Computed values

amorphous Si62N28H10 at 2.583 g/cm³ by r2SCAN+rVV10 (remark: a learned potential made the glass) => Young's modulus E 148 GPa, mean coordination 3.70, average bond distance 2.033 Å, formation energy -0.354 eV atom⁻¹, P 2.1 GPa
amorphous Si60C40 at 2.266 g/cm³ by r2SCAN+rVV10 (remark: a learned potential made the glass) => Young's modulus E 144 GPa, average bond distance 2.016 Å, formation energy 0.337 eV atom⁻¹, P -7.8 GPa